Computed values

RPBE on r²SCAN geometries predicts that Ru in solid solution in hafnium monocarbide (space group Fm3̄m) (rich limits set by the pure elements or spontaneous vacancies, ignoring other compounds) (remark: not checked against measurements) has an equilibrium E_a for interstitial diffusion from the ground-state site, Hf-rich of 5.93 eV and an equilibrium E_a for interstitial diffusion from the ground-state site, C-rich of 7.05 eV.
optB86b-vdW on r²SCAN geometries gives Rh in solid solution in titanium monocarbide (space group Fm3̄m) (rich limits set by the pure elements or spontaneous vacancies, ignoring other compounds) (remark: not checked against measurements) an equilibrium E_a for interstitial diffusion from the ground-state site, Ti-rich of 5.88 eV and an equilibrium E_a for interstitial diffusion from the ground-state site, C-rich of 6.74 eV.
optB86b-vdW on r²SCAN geometries predicts that Fe in solid solution in cobalt disilicide (space group Fm3̄m) (rich limits set by the pure elements or spontaneous vacancies, ignoring other compounds) (remark: not checked against measurements) has an equilibrium E_a for interstitial diffusion from the ground-state site, Co-rich of 2.91 eV and an equilibrium E_a for interstitial diffusion from the ground-state site, Si-rich of 2.94 eV.
optB86b-vdW on r²SCAN geometries gives dissolved Be in Nb (space group Im-3m) (remark: the same calculation in r2SCAN missed its lab check) an equilibrium activation enthalpy of interstitial diffusion, with its most stable site as the zero of energy of 1.77 eV.
RPBE on r²SCAN geometries predicts that Os in solid solution in titanium mononitride (space group Fm3̄m) (rich limits set by the pure elements or spontaneous vacancies, ignoring other compounds) (remark: not checked against measurements) has an equilibrium E_a for interstitial diffusion from the ground-state site, Ti-rich of 6.50 eV and an equilibrium E_a for interstitial diffusion from the ground-state site, N-rich of 8.26 eV.
RPBE on r²SCAN geometries gives Sn in solid solution in tantalum monocarbide (space group Fm3̄m) (rich limits set by the pure elements or spontaneous vacancies, ignoring other compounds) (remark: not checked against measurements) an equilibrium E_a for interstitial diffusion from the ground-state site, Ta-rich of 11.88 eV and an equilibrium E_a for interstitial diffusion from the ground-state site, C-rich of 12.30 eV.
RPBE on r²SCAN geometries predicts that Li in solid solution in niobium disilicide (space group P6₂22) (rich limits set by the pure elements or spontaneous vacancies, ignoring other compounds) (remark: not checked against measurements) has an equilibrium E_a for interstitial diffusion from the ground-state site, Nb-rich of 3.13 eV and an equilibrium E_a for interstitial diffusion from the ground-state site, Si-rich of 2.62 eV.
r2SCAN meta-GGA predicts that Ti in solid solution in tungsten monocarbide (space group P6̄m2) (rich limits set by the pure elements or spontaneous vacancies, ignoring other compounds) (remark: not checked against measurements) has an equilibrium E_a for interstitial diffusion from the ground-state site, W-rich of 11.35 eV and an equilibrium E_a for interstitial diffusion from the ground-state site, C-rich of 11.81 eV.
PBEsol on r²SCAN geometries gives Li in solid solution in tantalum metal (space group Im3̄m) (remark: the same calculation in r2SCAN missed its lab check; this route is in doubt) an equilibrium activation enthalpy of interstitial diffusion, with its most stable site as the zero of energy of 2.51 eV.
PBEsol on r²SCAN geometries gives Fe in solid solution in tungsten semicarbide (space group P3̄1m) (rich limits set by the pure elements or spontaneous vacancies, ignoring other compounds) (remark: not checked against measurements) an equilibrium E_a for interstitial diffusion from the ground-state site, W-rich of 4.19 eV and an equilibrium E_a for interstitial diffusion from the ground-state site, C-rich of 4.30 eV.
PBEsol on r²SCAN geometries predicts that dissolved Ir in Ti5Si3 (space group P63/mcm) (rich limits set by the pure elements or spontaneous vacancies, ignoring other compounds) (remark: not checked against measurements; this route is in doubt) has an equilibrium E_a for interstitial diffusion from the ground-state site, Ti-rich of 2.22 eV and an equilibrium E_a for interstitial diffusion from the ground-state site, Si-rich of 2.37 eV.
PBEsol on r²SCAN geometries predicts that dissolved Mn in Nb4N3 (space group I4/mmm) (rich limits set by the pure elements or spontaneous vacancies, ignoring other compounds) (remark: not checked against measurements; this route is in doubt) has an equilibrium E_a for interstitial diffusion from the ground-state site, Nb-rich of 4.44 eV and an equilibrium E_a for interstitial diffusion from the ground-state site, N-rich of 6.48 eV.
optB86b-vdW on r²SCAN geometries predicts that Pd in solid solution in hafnium mononitride (space group Fm3̄m) (rich limits set by the pure elements or spontaneous vacancies, ignoring other compounds) (remark: not checked against measurements) has an equilibrium E_a for interstitial diffusion from the ground-state site, Hf-rich of 6.78 eV and an equilibrium E_a for interstitial diffusion from the ground-state site, N-rich of 7.83 eV.
optB86b-vdW on r²SCAN geometries predicts that Be in solid solution in trimolybdenum silicide (space group Pm3̄n) (rich limits set by the pure elements or spontaneous vacancies, ignoring other compounds) (remark: not checked against measurements) has an equilibrium E_a for interstitial diffusion from the ground-state site, Mo-rich of 4.77 eV and an equilibrium E_a for interstitial diffusion from the ground-state site, Si-rich of 3.55 eV.
r2SCAN meta-GGA gives dissolved Rh in TaN (space group P-6m2) (rich limits set by the pure elements or spontaneous vacancies, ignoring other compounds) (remark: not checked against measurements) an equilibrium E_a for interstitial diffusion from the ground-state site, Ta-rich of 9.81 eV and an equilibrium E_a for interstitial diffusion from the ground-state site, N-rich of 12.47 eV.
optB86b-vdW on r²SCAN geometries predicts that Mo in solid solution in rhodium monosilicide (space group Pnma) (rich limits set by the pure elements or spontaneous vacancies, ignoring other compounds) (remark: not checked against measurements) has an equilibrium E_a for interstitial diffusion from the ground-state site, Rh-rich of 3.07 eV and an equilibrium E_a for interstitial diffusion from the ground-state site, Si-rich of 4.63 eV.